Simulation summary

Calculations on NH2OH binding to [In(NH2OH)2(H2O)4]³⁺ in water (giving [In(NH2OH)3(H2O)3]³⁺ + H2O) (ligand, in any protonation state: hydroxylamine) with ωB97M-V/C-PCM//B3LYP-D4 with no outer waters (remark: the same calculation in ωB97M-V/SMD missed its lab check) yield a log10 of the binding constant at 25 °C of 4.4. With RPBE//rev-vdW-DF2, we obtain for MoOCl4 on B/Mo(110) at an B precoverage of 23.2 atoms/nm² (1.12 nm² surface supercell) (remark: the same calculation in rev-vdW-DF2 missed its lab check on clean surfaces; an adsorbed state may be short-lived; it may split as it lands; it binds differently on the clean surface) a change in adsorption energy from the clean surface (positive if weaker) of 3.20 eV. Calculations on an F atom (in C2F3O2; bonded to C; one of 3 alike) of reacted CF3COOH (split into C2F3O2 (on Hf) and H (on O)) on hydroxylated m-HfO2(-111) with terminal and bridging OH coverages of 2.3 and 2.3 nm⁻² (0.76 nm⁻² coverage) with HSE06 ΔSCF on r²SCAN+rVV10 geometries (remark: its lab check passed, but had no case like this; other products may be lower) yield a core-level F 1s binding energy (from the vacuum level of the adsorbate-free surface, calibrated to one measured line) of 693.62 eV. With a collision-limit estimate on ωB97M-V//PBE0-D3(BJ) with Lindemann falloff, we obtain for the gas-phase reaction CHCCHCO → CHCCH + CO (remark: not checked against measurements; the products need a change of spin) a log10 of an upper bound on the rate constant in s⁻¹ (300 °C, in 100 Pa of N2) of -4.6. With harmonic transition-state theory on RPBE//rev-vdW-DF2, we obtain for the reaction Mo((CH3)3CN)2(N(CH3)2)2(NH3)* → Mo((CH3)3CN)2(N(CH3)2)(NH3)* + N(CH3)2* on Mo/N-terminated β-Mo2N(001) (remark: the program warned about an electronic state) a log10 of the forward rate constant in s⁻¹ (200 °C) of 8.5, a log10 of the forward rate constant in s⁻¹ (300 °C) of 9.4, a log10 of the forward rate constant in s⁻¹ (400 °C) of 10.0 and a log10 of the backward rate constant in s⁻¹ (300 °C, per site at unit coverages) of -1.7. Calculations on gaseous Rh(NMe2) (name: (dimethylamido)rhodium) with ωB97M-V//ωB97X-D3(BJ) (remark: spin-contaminated) yield a Rh 5s share of the extra electron's orbital in the relaxed anion of 75 %, a Rh 4d share of the extra electron's orbital in the relaxed anion of 15 %, a share of the extra electron's orbital in the relaxed anion that lies outside the free atoms' occupied shells of 6 % and a root-mean-square radius of the extra electron's orbital in the relaxed anion of 2.4 Å. Calculations on substitutional As solute on the Re site at the (0001) deformation fault (I2) in rhenium (#194) with r²SCAN (remark: not checked against measurements; the reference site may not be converged) yield a segregation energy (on the site nearest the fault plane, negative if bound) of 0.365 eV and a segregation energy (on the lowest site near the fault, negative if bound) of 0.033 eV. Calculations on the bimolecular gas-phase insertion step SiCl2 + MoCl4 → Mo(SiCl3)Cl3 with ωB97M-V//ωB97X-D3(BJ) (remark: this method missed its lab check on transition metals' reaction enthalpies) yield a reaction enthalpy at 298 K of -157.5 kJ/mol, a Gibbs energy of reaction at 100 °C and 1 bar of -92.4 kJ/mol, a Gibbs energy of reaction at 200 °C and 1 bar of -74.0 kJ/mol, a Gibbs energy of reaction at 300 °C and 1 bar of -55.5 kJ/mol and a Gibbs energy of reaction at 400 °C and 1 bar of -37.1 kJ/mol.